Task: estimate the HSE result for CaZn2AlSi in I-4m2.
Answer: E_f -0.24 eV atom⁻¹

Task: estimate the TPSS result for tetragonal HfMoPtZr in P4mm.
Answer: E_f -0.61 eV atom⁻¹

Q: What does r2SCAN+rVV10 give for monoclinic GeSeTe in C2/m?
A: The E_f is -0.06 eV atom⁻¹.

Task: estimate the vdW-DF-cx result for tetragonal AlO4RbSi in I-4.
Answer: E_f -2.82 eV atom⁻¹

Q: What does DFT-LDA give for Ag2AuIn in P4/mmm?
A: The E_f is -0.13 eV atom⁻¹.

Q: What does GGA-PBEsol give for tetragonal Ag2GePtSr in I4mm?
A: The E_f is -0.38 eV atom⁻¹.

Task: estimate the GGA-PBEsol result for rocksalt gallium(III) phosphide in Fm-3m.
Answer: E_f -0.06 eV atom⁻¹
When GaP (sphalerite, F-43m) is measured, the formation enthalpy is -24.8 kcal/mol, or -0.538 eV/atom (298 K, from cell with red phosphorus, emf).

Task: estimate the DFT-LDA result for cubic In2LiPd in Fm-3m.
Answer: E_f -0.52 eV atom⁻¹

Task: estimate the PET-OMat-S (machine-learned potential) result for tetragonal As2HfPdSr in I-4m2.
Answer: E_f -0.95 eV atom⁻¹

Q: What does HSE give for ZrRuAl in Cmcm?
A: The E_f is -0.77 eV atom⁻¹.

Task: estimate the GGA-PBEsol result for cubic Se8Sr6Zr in Fm-3m.
Answer: E_f -1.91 eV atom⁻¹

Task: estimate the PET-MAD-S 1.6 (machine-learned potential) result for orthorhombic AuCuPd2Sc2 in Amm2.
Answer: E_f -0.73 eV atom⁻¹

Q: What does r²SCAN give for tetragonal AgAuInSn in I-4m2?
A: The E_f is 0.04 eV atom⁻¹.

Q: What does rVV10 give for monoclinic Cl3IPt in C2/m?
A: The E_f is -0.63 eV atom⁻¹.

Q: What does DFT-LDA give for MgHg6Se6Te in R3m?
A: The E_f is -0.29 eV atom⁻¹.

Task: estimate the DFT-LDA result for trigonal Al2SSe3Tl2 in P3m1.
Answer: E_f -0.73 eV atom⁻¹

Q: What does MACE-MPA-0 (machine-learned potential) give for tetragonal Al4CuW in P4/mmm?
A: The E_f is 0.11 eV atom⁻¹.

Q: What does r²SCAN give for monoclinic CK3N4NaSi in Cm?
A: The E_f is -0.38 eV atom⁻¹.

Q: What does r²SCAN give for trigonal Ba2O9Sn2SrTi in P-3m1?
A: The E_f is -2.78 eV atom⁻¹.

Task: estimate the GGA-PBEsol result for rhombohedral Cd2Mg3S3Se2 in R3m.
Answer: E_f -1.05 eV atom⁻¹

Q: What does MS0 give for BaLa2Zn2 in Cmmm?
A: The E_f is -0.15 eV atom⁻¹.

Q: What does HSE give for cubic Ru3V in Pm-3m (remark: doubtful: it includes the strain energy of another functional's geometry)?
A: The E_f is -0.10 eV atom⁻¹.

Q: What does GGA-PBEsol give for rhombohedral AuCrO2 in R-3m (remark: not the ground state)?
A: The E_f is -1.28 eV atom⁻¹.

Task: estimate the DFT-LDA result for monoclinic S2Se2Te2Zr3 in Cm.
Answer: E_f -1.36 eV atom⁻¹

Task: estimate the DFT-LDA result for orthorhombic O8PbSi2Sn in Cmm2 (remark: doubtful: it includes the strain energy of another functional's geometry).
Answer: E_f -2.22 eV atom⁻¹

Task: estimate the GGA-PBEsol result for tetragonal Fe2Mn3 in P4/mmm.
Answer: E_f 0.08 eV atom⁻¹

Task: estimate the r²SCAN result for Lu6In2O in Fm-3m.
Answer: E_f -0.94 eV atom⁻¹

Q: What does PET-OMat-S (machine-learned potential) give for orthorhombic NbRu3Ta2Ti3V3 in Cmm2?
A: The E_f is -0.31 eV atom⁻¹.

Q: What does r2SCAN+rVV10 give for orthorhombic AlCuNi in Imm2?
A: The E_f is -0.34 eV atom⁻¹.

Q: What does WC give for monoclinic Cl3PZn3 in Pm?
A: The E_f is -0.80 eV atom⁻¹.

Q: What does GGA-PBEsol give for cubic Al4Ni3Rh in Im-3m?
A: The E_f is -0.74 eV atom⁻¹.

Task: estimate the r²SCAN result for tetragonal Ag3V2Zn in P4/mmm (remark: not the ground state; doubtful).
Answer: E_f 0.32 eV atom⁻¹